Simulation summary

At the r²SCAN ΔSCF level, a complex of Sn on the Hf site and an O interstitial in monoclinic HfO2 (charge +2, atom: O with 2 O at 1.46 to 1.51 Å and 2 Hf at 2.26 to 2.60 Å, part of the defect) (remark: such values missed their lab check) shows an initial-state part of the O 1s shift (relative to the mean over O's sites in the perfect crystal) of 6.12 eV.
At the ωB97M-V/SMD//B3LYP-D4 level, H3PO4-mediated aqueous Si–O bond hydrolysis in the Si(NHSiH3)(OSiH3)(OH)-OSiH3 cluster model of SiO_xN_y (3 further explicit waters, etchant at 1 mol/L, associative path) (remark: this method missed its lab check) shows an electronic energy of the reactant complex relative to the separated reactants of -34.6 kJ/mol, an electronic energy of the first transition state relative to the separated reactants (Si-O forms) of -15.5 kJ/mol, an electronic energy of the first intermediate relative to the separated reactants (adduct) of -29.0 kJ/mol, an electronic energy of the second transition state relative to the separated reactants (2 H transfers) of -19.4 kJ/mol, an electronic energy of the second intermediate relative to the separated reactants (adduct) of -44.1 kJ/mol and an electronic energy of the third transition state relative to the separated reactants (2 H transfers) of 3.3 kJ/mol.
At the HSE06 level, Ru adsorbed on free-standing single-layer 2H-MoS2 (remark: such sites, shapes and spins missed their lab check) shows a height of the Ru atom above the sheet's outer atomic plane (charge 0) of 1.22 Å, a Bader charge of the Ru atom (charge 0) of 0.37 e, a net spin moment (charge -1) of 1 μB, a distance from the Ru atom to its nearest neighbour, S (charge -1) of 2.17 Å, a height of the Ru atom above the sheet's outer atomic plane (charge -1) of 1.13 Å and a Bader charge of the Ru atom (charge -1) of 0.24 e.
According to PBEsol on HSE06 geometries, interstitial H (charge +1; at the interface; nearest its centre are H at 0.0 Å, O at 1.0 Å and O at 1.5 Å) in a stack of amorphous InGaZnO4 capped with amorphous SiO2 (remark: atoms' shifts narrowly missed their lab check; one small model of the interface; includes a wider rearrangement of the stack) has an initial-state In 3d binding-energy shift caused by the defect (one atom 2.8 Å from the defect's centre) of 0.61 eV, an initial-state Ga 2p binding-energy shift caused by the defect (one atom 2.8 Å from the defect's centre) of 0.10 eV, an initial-state O 1s binding-energy shift caused by the defect (one atom 3.2 Å from the defect's centre, the lower in value of 2 sorts there) of -0.09 eV, an initial-state O 1s binding-energy shift caused by the defect (one atom 3.2 Å from the defect's centre, the higher in value of 2 sorts there) of 0.19 eV, an initial-state O 1s binding-energy shift caused by the defect (one atom 3.3 Å from the defect's centre, the lower in value of 2 sorts there) of 0.17 eV and an initial-state O 1s binding-energy shift caused by the defect (one atom 3.3 Å from the defect's centre, the higher in value of 2 sorts there) of 0.23 eV.
According to r²SCAN, an O atom (bonded to 1 In, 1 Ga and 2 Zn; 2.90 Å from the defect) at an O vacancy holding one H (charge +1; as H on metal; the missing O was bonded to 3 Ga; nearest metals Ga at 1.6 Å, Ga at 2.1 Å, Ga at 2.7 Å, Ga at 2.8 Å and In at 3.3 Å) in a-InGaZnO4 obtained at a quenching rate of 3 K ps⁻¹ (remark: such values missed their lab check; a learned potential made the glass; includes a lasting rearrangement of the glass) has a quadrupole coupling C_Q of ¹⁷O of -2.64 MHz and a field-gradient asymmetry η of 0.43.
At the rev-vdW-DF2 level, an adlayer of CH2CHCH2 on Co/Si-terminated CoSi2(110) (1.21 nm² cell) shows a work function (3.3 per nm²) of 3.88 eV, a mean Bader charge per adsorbate (3.3 per nm²) of -0.74 e, a work function (4.9 per nm²) of 3.61 eV, a mean Bader charge per adsorbate (4.9 per nm²) of -0.87 e, a work function (6.6 per nm²) of 3.74 eV and a mean Bader charge per adsorbate (6.6 per nm²) of -0.71 e.
At the r²SCAN+rVV10 level, the etch step (*Ge)2(*SiH)GeH + HF(g) + H2O(g) → (*Ge)2(*SiH)GeF + H2(g) + H2O(g) (HF replacing H, with H2O as the proton's relay) on Si0.5Ge0.5(100)-(2×1), with one H on each dimer atom (1.22 nm² cell) (remark: one random arrangement of the alloy) shows a zero-point correction to the activation barrier (from the adsorbed state) of -0.11 eV, a zero-point correction to the transition-state energy (relative to the separated reactants) of 0.05 eV, a zero-point correction to the co-adsorption energy of both molecules before reaction of 0.17 eV and a zero-point correction to the reaction energy (from the separated reactants to the separated products) of -0.12 eV.
At the r²SCAN+rVV10 level, the reaction Si-O + NH3 → Si-NH2 + H-O of one molecule with one Si-O bond in amorphous organosilicate dielectric (SiCOH) averaging 0.33 methyl groups per silicon atom (simulated as Si30C10O55H30) (at one 1.62 Å bond picked as typical, with the attacked Si bonded to 4 O, and the leaving O to 2 Si at an angle of 137° to the bond, in the product) (remark: the glass is a bond-switching model) shows a distance from the attacked Si to the leaving O of 3.15 Å, a distance from the attacked Si to the molecule's N of 1.72 Å, a distance from the molecule's N to the transferred H of 1.71 Å and a distance from the leaving O to the transferred H of 0.99 Å.